Computed values

The reaction Mo(PhEt)(PhEt·H)* + H2 → MoH(PhEt)(PhEt·H)* + H* (with that H on an atom that held the fragment, and then MoC16H22 leaves to the gas) on amorphous SiO2 with 4.1 OH per nm², carrying the product of O-H* + Mo(PhEt)2 → O-Mo(PhEt)(PhEt·H)* (1.45 nm² cell) was studied in optB88-vdW//r2SCAN+rVV10 (remark: not checked against measurements; a lower path may exist; an approximate top, which may be no true saddle; one patch of a glass that a learned potential made; the precursor's own reaction is doubtful; the saddle covers only part of the step; the slab has a lower form), where its activation energy E_a referenced to the adsorbed state equals 0.95 eV and its transition-state energy relative to the separated reactants equals 0.85 eV.

Tricarbonyl(trimethylenemethane)ruthenium adsorbed on a full inhibitor layer of 1,3-diisopropylimidazol-2-ylidene (bound by IiPr → IiPr*; 1.3 per nm²) on bare Cu(111) surface (slab cell with a surface area of 1.48 nm²) was studied in r2SCAN+rVV10, where its minimum interatomic distance between O of the adsorbed molecule and Cu of the substrate surface equals 3.25 Å, its vertical distance of the precursor's Ru above the undisturbed layer's highest heavy atom equals 1.6 Å and its Bader net charge of the adsorbate equals -0.04 e.

Within rev-vdW-DF2//r2SCAN+rVV10, the reaction O-H* + Hf(NMe2)4 → O-Hf(NMe2)3* + HNMe2 (Hf(NMe2)4 = tetrakis(dimethylamido)hafnium) at a full inhibitor layer of butyl(dimethylamino)dimethylsilane (bound by SiMe2(nBu)(NMe2) + H* → SiC6H15* + C2H7N; 2.5 per nm²) on a-HfO2 (6.7 OH/nm²) (slab cell with a surface area of 1.19 nm²) (remark: not checked against measurements; a surface atom is drawn up, over an unknown barrier; one patch of a glass that a learned potential made) is found to have an energy change of reaction from isolated reactants to adsorbed products of 1.49 eV.

Within transition-state theory on r2SCAN+rVV10, the reaction O-H* + Ru(EtCp)2 → O-Ru(EtCp)* + EtCpH (Ru(EtCp)2 = bis(ethylcyclopentadienyl)ruthenium) at a full inhibitor layer of pyridine (bound by pyridine → C5H4N* + H*; 2.0 per nm²), less one molecule per cell, on amorphous MoO3 with 4.1 OH per nm² (a model of molybdenum's native oxide) (1.46 nm² cell, gas at 10 Pa) (remark: not checked against measurements; a structure isn't fully relaxed; from a constrained structure, not a true saddle; one patch of a glass that a learned potential made; with estimated vibrations) is found to have an E_a(from adsorbed state, 250 °C) in the Arrhenius rate law of 1.09 eV, a log10 of the first-order pre-exponential factor for reaction of the adsorbed species in s⁻¹ at 250 °C of 13.2, a common logarithm of the forward reaction rate coefficient (per second, from the adsorbed state) at 250 °C of 2.8, a log10 of the reverse rate constant in s⁻¹ at 250 °C of 11.5 and a log10 of the reactive sticking coefficient at 250 °C of -10.6.